| Compound | Space group | Method | E_onset (direct absorption, α = 1/μm) [eV] | Computed blueshift of the absorption onset from the bandgap [eV] | E_onset (direct absorption, α = 10/μm) [eV] | Linear absorption coefficient (direct transitions, 589 nm) [per μm] | Maximum theoretical PV efficiency for a 0.5-micrometer-thick absorber (direct absorption only) [%] |
|---|---|---|---|---|---|---|---|
| C14H12CuN4O4 | C2/c | r²SCAN+rVV10 shifted to the HSE06 gap | 4.72 | 0.66 | 4.95 | 0.00 | 0.0 |
| C14H20CoN10O8 | P-1 | r²SCAN+rVV10 shifted to the HSE06 gap | 6.07 | 1.58 | 6.58 | 0.00 | 0.0 |
| glaserite-type Na2BaMgP2O8 | P-3m1 | r²SCAN shifted to the HSE06 gap | 7.38 | 0.50 | 8.54 | 0.00 | 0.0 |
| CdFeCl4 | I-4 | r²SCAN+U+rVV10 shifted to the HSE06 gap | 3.59 | 0.19 | 4.92 | 0.00 | 0.4 |
| CaMg2ZnF8 (calcium magnesium zinc fluoride) | Cmmm | r²SCAN shifted to the HSE06 gap | 8.93 | 0.76 | 9.60 | 0.00 | 0.0 |
| PaCsOSe2 | P2_1/m | r²SCAN+rVV10 shifted to the HSE06 gap | 3.20 | 0.12 | 3.29 | 0.00 | 2.9 |
| lithium nitrate | R-3c | r²SCAN shifted to the HSE06 gap | 5.73 | 0.54 | 6.21 | 0.00 | 0.0 |
| RbCeIn2Br6 (rubidium cerium indium bromide) | R3 | r²SCAN+U shifted to the HSE06 gap | 4.19 | 0.37 | 5.50 | 0.00 | 0.0 |
| C11H9F3RuS | P-1 | r²SCAN+rVV10 shifted to the HSE06 gap | 5.33 | 0.12 | 5.53 | 0.00 | 0.0 |
| MnCsPO3F3 | C222_1 | r²SCAN+U shifted to the HSE06 gap | 3.17 | 0.00 | 4.15 | 0.00 | 1.8 |
| MgAl2I8 (magnesium aluminum iodide) | C2/m | r²SCAN+rVV10 shifted to the HSE06 gap | 3.99 | 0.24 | 4.80 | 0.00 | 0.1 |
| C3H3IO2 | Cmce | r²SCAN+rVV10 shifted to the HSE06 gap | 3.62 | 0.02 | 3.78 | 0.00 | 0.8 |